- monoclinic C2H12FFeN6O8S2 (C2/c, No. 15): r2SCAN+rVV10 average Bader volume per Fe atom 7.4 Å³, average Bader volume per C atom 4.1 Å³, average Bader volume per O atom 15.7 Å³, average Bader volume per N atom 16.9 Å³, average Bader volume per H atom 2.8 Å³, average Bader volume per S atom 3.5 Å³
- rhombohedral CuTi3S6 (R-3, No. 148): r2SCAN average Bader volume per Cu atom 11.0 Å³, average Bader volume per Ti atom 8.9 Å³, average Bader volume per S atom 23.2 Å³
- LaMgInSe3 (Cmcm): r2SCAN+rVV10 average Bader volume per La atom 22.2 Å³, average Bader volume per Mg atom 6.4 Å³, average Bader volume per In atom 30.9 Å³, average Bader volume per Se atom 39.2 Å³
- tetragonal Zr4MnIr3 (I4/mmm, No. 139): r2SCAN average Bader volume per Zr atom 13.4 Å³, average Bader volume per Mn atom 15.6 Å³, average Bader volume per Ir atom 25.1 Å³